First-principles data

When the initial uptake of tricarbonyl(trimethylenemethane)ruthenium after the inhibitor butylamine (100 Pa; a layer with a one-molecule gap in each cell wherever it stays) on bare TiN(100) surface relative to an amorphous Si3N4 surface with NH2 and NH densities of 4.3 and 4.3 nm⁻² (p_precursor = 10 Pa) is calculated with transition-state theory on rev-vdW-DF2//r2SCAN+rVV10 (no better than guessing on published processes) (remark: this method missed its lab check on sticking probabilities; first steps on ideal surfaces, not a film's selectivity; one patch of a glass that a learned potential made; the limits are for a further step that takes 1 s or no time; the slab has a lower form; this approach missed its lab check on selectivity; uptake on Si3N4 is rough; uptake on TiN(100) is rough), the lower bound on log10 of the TiN(100):Si3N4 uptake-rate ratio at 150 °C is -20.4, the lower bound on log10 of the TiN(100):Si3N4 uptake-rate ratio at 250 °C is -16.9, the lower bound on log10 of the TiN(100):Si3N4 uptake-rate ratio at 350 °C is -14.5, the upper bound of the log10 uptake-rate ratio of TiN(100) to Si3N4 at 150 °C is -15.2, the upper bound of the log10 uptake-rate ratio of TiN(100) to Si3N4 at 250 °C is -11.4 and the upper bound of the log10 uptake-rate ratio of TiN(100) to Si3N4 at 350 °C is -9.9.